Simulation summary

Compound; Case; Method; Remark; Result
dissociative electron attachment to gas-phase CHI2 yielding I⁻ and CHI; -; B2GP-PLYP-D3(BJ)//ωB97X-D3(BJ); "not checked against measurements; a ground state's spin is unsure"; reaction threshold energy from thermochemistry at 0 K -0.36 eV
aluminium nitride (AlN); N vacancy, M_tot = 0 μ_B at q = +1, M_tot = 1 μ_B at q = 0; HSE06; -; "(0/+) donor level above the valence band 4.24 eV; (0/+) donor level below the conduction band 1.35 eV"
Lu-doped wurtzite AlN with Lu on 41.7% of cation sites; zero stress, one Al28Lu20N48 special quasirandom structure (SQS), single-domain; LDA; the same calculation in r2SCAN+rVV10 missed its lab check; "piezoelectric modulus d33 31.1 pm/V; piezoelectric modulus d31 -12.2 pm/V; piezoelectric modulus d15 -3.5 pm/V; effective thin-film piezoelectric constant d33,f, clamped in plane, along c 13.33 pm/V"
H-precovered Si(001)-(2×1), reaction site excepted, with one Sb atom in the subsurface directly under the site; reaction Ge2H6(g) → GeH3* + GeH3* (dissociative adsorption) at the two atoms of one dimer (bare Si and bare Si), slab model with a 2.36 nm² lateral cell; r2SCAN+rVV10; -; "length of the shorter of the two newly formed Ge–Si bonds in the product 2.37 angstrom; longer of the two new Ge-Si bond distances in the product 2.38 angstrom"